First-principles data

## interstitial hydrogen in low-density amorphous InGaZnO4 (5.53 g/cm³), 168-atom supercell, sample 6
HSE06 (relaxed in HSE06) results
remark: a learned potential made the glass; not checked against measurements; the RPA puts such levels lower in energy
position of the (+1/-1) defect level below the bottom of the conduction band (energetically most favourable site for each charge, hydride centres only at -1): -0.66 eV
energy of the conduction band minimum relative to the (+1/-1) transition level, between each charge state's most favourable site: -0.27 eV

## nitrogen incorporated in place of oxygen in an amorphous In-Ga-O network (In-to-Ga ratio of 1 to 1), O site originally coordinated by two Ga at 1.84 and 1.86 Å and one In at 2.08 Å
HSE06 results
remark: a learned potential made the glass; not checked against measurements, and a related check on crystals missed; a single hole may be bound too weakly; one site in one model
transition level ε(0/+) measured down from the CBM: 0.41 eV
transition level ε(-/0) measured down from the CBM: 0.44 eV
transition level ε(0/+) measured from the VBM: 2.22 eV
transition level ε(-/0) measured from the VBM: 2.19 eV

## F on O's site in amorphous In-Ga oxide (In:Ga = 1:2), at an O site originally bonded to Ga at 1.88 Å, Ga at 1.91 Å, Ga at 1.95 Å
HSE06 results
remark: a learned potential made the glass; not checked against measurements; one site in one model
transition level ε(-/+) measured down from the CBM: -0.81 eV

## fluorine incorporated in place of oxygen in an amorphous oxide of In, Ga and Zn in the atomic ratio 4:1:1, site: O, original bonds: O–In 2.08 Å, O–In 2.12 Å, O–In 2.13 Å
HSE06 results
remark: a learned potential made the glass; not checked against measurements; one site in one model; the ion has left its site, so it's more like an interstitial near a neutral vacancy; includes a lasting rearrangement of the glass
transition level ε(-/+) measured down from the CBM: -0.84 eV

## O interstitial in amorphous In-Ga-Zn-O (In:Ga:Zn = 2:1:1), site that forms a peroxide in charge state 0, with O–In bond lengths of 2.25 and 2.34 Å for one O and 2.23, 2.29 and 2.30 Å for the other
HSE06 results
remark: a learned potential made the glass; not checked against measurements, and a related check on crystals missed; the RPA puts such levels lower in energy; one site in one model
transition level ε(2-/0) measured down from the CBM: 0.70 eV

## nitrogen incorporated in place of oxygen in an amorphous oxide of In, Ga and Zn in the atomic ratio 1:1:2, O site originally coordinated by two Ga at 1.84 and 1.88 Å and one Zn at 1.97 Å
HISS results
remark: a learned potential made the glass; not checked against measurements, and a related check on crystals missed; one site in one model; includes a lasting rearrangement of the glass
transition level ε(-/+) measured down from the CBM: 0.87 eV
transition level ε(-/+) measured from the VBM: 2.56 eV

## amorphous gallium zinc oxide (Ga:Zn = 1:1) with self-trapped holes forming a peroxide defect of charge +2, on atoms no more than a few Å from an O site at the VB top that originally had one Ga–O bond of 1.81 Å and Zn–O bonds of 1.88 and 1.96 Å
HSE06 (relaxed in HSE06) results
remark: a learned potential made the glass; not checked against measurements, and a related check on crystals missed; one site in one model; includes a lasting rearrangement of the glass
transition level ε(0/2+) measured down from the CBM: 2.31 eV
transition level ε(+/2+) measured down from the CBM: 1.64 eV
transition level ε(0/2+) measured from the VBM: 0.88 eV
transition level ε(+/2+) measured from the VBM: 1.55 eV

## Mo on B's site in free-standing monolayer h-BN
r2SCAN+rVV10 results
remark: the conduction band edge is a weakly bound state; such values missed their lab check
transition level ε(0/+) measured down from the CBM: 4.81 eV

## N on O's site in amorphous In-Ga-Zn oxide (In:Ga:Zn = 1:3:2), at an O site originally bonded to Ga at 1.82 Å, Ga at 1.88 Å, Zn at 1.94 Å
HSE06 (relaxed in HSE06) results
remark: a learned potential made the glass; not checked against measurements, and a related check on crystals missed; one site in one model
transition level ε(0/+) measured down from the CBM: 1.32 eV
transition level ε(-/0) measured down from the CBM: 1.10 eV
transition level ε(-/+) measured from the VBM: 1.62 eV
transition level ε(0/+) measured from the VBM: 1.51 eV
transition level ε(-/0) measured from the VBM: 1.74 eV